Calculated properties

* amorphous HfO2 surface with an OH density of 6.7 nm⁻², reaction HfCl4 → HfCl3* + Cl* at a full inhibitor layer of benzotriazole (bound by benzotriazole + OH* → C6H4N3* + H2O; 4.2 per nm²), less one molecule per cell,, 1.19 nm² supercell: ωB97M-V//r2SCAN+rVV10 (remark: not checked against measurements; one patch of a glass that a learned potential made; other bonds change too) reaction energy with the products still adsorbed, referenced to the separated reactants -1.63 eV
* bare W(110) surface, reaction [C3H5O]* + HfCl4 → Cl* + [C3H5O]HfCl3 at a full inhibitor layer of acetone (bound by acetone → C3H5O* + ½ H2; 4.7 per nm²), 1.48 nm² slab cell, gas phase at 10 Pa: transition-state theory on r2SCAN+rVV10 (remark: not checked against measurements; from a constrained structure, not a true saddle; the top may be a constrained point on the way into the layer; with estimated vibrations) lg(r_net / s⁻¹) per site, competing pathways excluded, T = 150 °C 3.0, lg(r_net / s⁻¹) per site, competing pathways excluded, T = 250 °C 2.2, lg(r_net / s⁻¹) per site, competing pathways excluded, T = 350 °C 1.7
* bare Cu(111) surface, pentakis(dimethylamido)tantalum adsorbed on a full inhibitor layer of aniline (bound by aniline → C6H6N* + ½ H2; 5.4 per nm²), 1.48 nm² supercell: optB88-vdW//r2SCAN+rVV10 (remark: not checked against measurements) molecular ΔE_ads (negative for binding) -0.86 eV
* bare Ru(0001) surface, tris(acetylacetonato)iridium adsorbed on a full inhibitor layer of (dimethylamino)trimethylsilane (bound by SiMe3(NMe2) → SiC5H14N* + ½ H2; 1.9 per nm²), less one molecule per cell,, 1.57 nm² slab cell, gas phase at 10 Pa: transition-state theory on rev-vdW-DF2//r2SCAN+rVV10 (remark: not checked against measurements; with estimated vibrations) base-10 logarithm of the equilibrium fractional coverage of the intact adsorbate at 250 °C, without reactions -9.1
* TiN(111), with a full layer of NH in the places of the next N, reaction MoF6 → MoF5* + F*, 0.93 nm² cell, gas at 10 Pa: transition-state theory on rev-vdW-DF2//r2SCAN+rVV10 (remark: this method missed its lab check on sticking probabilities; a structure isn't fully relaxed; crowded by its periodic images; the adsorbed molecule is an ion; the product can fall back, so it assumes a further step that takes 1 s) lg(r_net / s⁻¹) per site, competing pathways excluded, T = 150 °C -9.3, lg(r_net / s⁻¹) per site, competing pathways excluded, T = 250 °C -7.6, lg(r_net / s⁻¹) per site, competing pathways excluded, T = 350 °C -6.4, lg(r_net / s⁻¹) per site, competing pathways excluded, T = 450 °C -5.9
* amorphous SiO2 surface with an OH density of 4.1 nm⁻², reaction [C4H12NSi]* + CoCp(CO)2 → [C4H12NSi]Co(C5H5)(CO)* + CO (CoCp(CO)2 = dicarbonyl(cyclopentadienyl)cobalt) at a full inhibitor layer of bis(dimethylamino)dimethylsilane (bound by SiMe2(NMe2)2 + H* → SiC4H12N* + C2H7N; 2.1 per nm²), less one molecule per cell,, 1.45 nm² slab cell, gas phase at 10 Pa: transition-state theory on HSE06-D3(BJ)//r2SCAN+rVV10 (remark: not checked against measurements; its electronic state is in doubt; one patch of a glass that a learned potential made; the reference layer relaxed to a lower form; the slab has a lower form; with estimated vibrations) Arrhenius activation energy at 250 °C, relative to the adsorbed state 1.76 eV, log10 of the rate constant from the adsorbed state in s⁻¹ at 250 °C -4.2, log10 of the rate constant of the reverse reaction in s⁻¹ at 250 °C 11.4, log10 of the reactive sticking coefficient at 250 °C -15.8